## ScKTe2 in P-3m1
GGA-PBEsol results
θ_D from elastic constants: 218.0 K

## CaF2-type PtGa2, +2% axial strain in the [001] direction
HSE results
computed band gap E_g: 0.00 eV
measured: unstrained PtGa2 (CaF2 type, Fm-3m): band gap 0 eV (a metal, no gap)

## TaVNi6 in Cmmm
GGA-PBEsol results
average DOS within approximately ±0.2 eV of the Fermi level: 0.553 states/eV per atom

## Ga2CO in P-4m2, on the lattice of Al2CO
LDA results
computed direct band gap: 1.127 eV

## Na3Br2Cl in Cmcm
DD-r²SCANH results
computed band gap E_g: 7.60 eV

## ScAl2CNO in R-3m, +1.5% axial strain in the [11-20] direction
LDA results
remark: doubtful: the gap is so narrow that the bands may be crossed or inverted
computed direct band gap: 0.590 eV

## Au2CuSbS4 in I-42m
PET-OMAD-S (machine-learned potential) results
B_0: 75 GPa

## Pd3Ag in Pm-3m
HSE results
average DOS within approximately ±0.2 eV of the Fermi level: 0.759 states/eV per atom

## Ga3AlBP5 in Imm2, using the Ga3AlBAs5 cell parameters
HSE results
computed direct band gap: 1.659 eV

## cobalt monoboride in P-6m2, using the RuB cell parameters
r²SCAN results
computed band gap E_g: 0.00 eV
measured: unstrained CoB (Pnma): band gap 0 eV (a metal, no gap)

## CaIrRuGe2 in I-4m2
vdW-DF3-opt1 results
V/N: 17.8 Å3/atom

## Pd2InAl in P4/mmm
N12 results
ρ_0 × λ (∥ c): 11.46 10⁻¹⁶ Ω m²

## AgCuZn2 in P4/mmm
HSE03 results
computed band gap E_g: 0.00 eV

## TaW2Mo in Immm, at 4 GPa
r²SCAN+D3(BJ)-ATM+SOC results
average DOS within approximately ±0.2 eV of the Fermi level: 0.360 states/eV per atom
⟨v_F⟩: 7.673 10⁵ m/s

## InAl3Sb4 in P-43m
GGA-PBEsol results
V/N: 30.5 Å3/atom

## AlGaN2 in Cmmm
vdW-DF3-opt2 results
Γ-point frequency of the computational cell's topmost phonon branch: 757.2 cm-1
ΔH_mix relative to GaN (P42/mnm) and AlN (P42/mnm): 7.840 meV per atom

## RbWF6 in R-3
HSE results
remark: doubtful: the cells may be in different spin or electronic states, so their differences needn't come from the stated change
lowest zone-centre optic mode frequency (negative when imaginary): 16.02 cm-1

## Al8P4As3Sb in P3m1, -2.25% uniaxial strain along [11-20]
GGA-PBEsol results
V/N: 22.0 Å3/atom

## BaAs2B2O7 in R32
GGA-PBEsol results
static dielectric constant κ: 11.0

## Sc3GaO in Pmmm
HSE results
average DOS within approximately ±0.2 eV of the Fermi level: 0.392 states/eV per atom

## polonium dioxide in Fm-3m, +3% (001) biaxial strain, out-of-plane dimension fixed
SOGGA results
lowest zone-centre optic mode frequency (negative when imaginary): 45.40 cm-1

## Ta3NbW2Zn2 in I4mm
r²SCAN results
mass density: 14.35 g/cm^3
average distance from each atom to its closest neighbor: 2.770 Å
lattice constant a: 4.638 Å
lattice parameter c: 12.20 Å
average nearest-neighbor distance around Nb (CN = 14): 2.961 Å
average nearest-neighbor distance around Ta (CN = 14): 2.958 Å

## Al6PAs5 in C222, under biaxial strain of -1.5% in the (001) plane
HSE results
computed direct band gap: 2.139 eV

## SeO2 in P42/mbc, +1.5% shear strain between [110] and [001]
r²SCAN+D3(BJ) results
remark: without LO-TO splitting
highest optical phonon frequency at Γ: 943 cm-1

## cadmium metastannate in P2_1/m, -1.5% axial strain in the [010] direction
r²SCAN results
lowest zone-centre optic mode frequency (negative when imaginary): 54.84 cm-1
⟨ε_∞⟩: 3.979
orientationally averaged refractive index in the long-wavelength limit: 1.995

## Mg4SiGeO8 in F-43m
HSE results
computed band gap E_g: 5.94 eV

## Ba3SrSn2Te6 in Cm
r²SCAN results
ΔE_f: -1.44 eV/atom

## MgZn2S3 in P3m1
GGA-PBEsol results
computed direct band gap: 2.263 eV

## GaAl2N3 in Cc
r²SCAN results
remark: without LO-TO splitting
highest optical phonon frequency at Γ: 733 cm-1

## BaCu2O4 in I4_1/a
PET-OMat-S (machine-learned potential) results
VRH shear modulus G: 31.27 GPa
Young's modulus (Voigt–Reuss–Hill average): 85.20 GPa
c11: 130.8 GPa
c12: 68.15 GPa
c13: 85.20 GPa
c33: 233.9 GPa

## Mg2AgAu4 in I4/mmm
TM results
V/N: 18.4 Å3/atom

## GeSi7 in Cm, under biaxial strain of -0.8% in the (001) plane
r²SCAN results
V/N: 20.2 Å3/atom